Calculated properties

r²SCAN run on sapphire (Al2O3), pair made of a Zr atom occupying an Al lattice site and a F atom occupying an O lattice site, in its lowest form at each charge (remark: the spin is unsure; not checked against measurements) finished: algebraically smallest eigenvalue of P_ij, the elastic dipole tensor, in the 0 charge state (positive if the crystal expands) = 15.5 eV, median of the three elastic dipole tensor eigenvalues for the defect with charge 0 (positive when the crystal tends to expand) = 23.3 eV, largest eigenvalue of the defect force-dipole tensor at charge 0 (positive when the defect expands the lattice) = 41.3 eV
DD-r2SCAN run on wurtzite BeO, pair made of a F atom occupying an O lattice site and a F atom occupying an O lattice site, in its lowest form at each charge (remark: not checked against measurements) finished: algebraically smallest eigenvalue of P_ij, the elastic dipole tensor, in the 0 charge state (positive if the crystal expands) = 3.5 eV, median of the three elastic dipole tensor eigenvalues for the defect with charge 0 (positive when the crystal tends to expand) = 14.5 eV, largest eigenvalue of the defect force-dipole tensor at charge 0 (positive when the defect expands the lattice) = 19.8 eV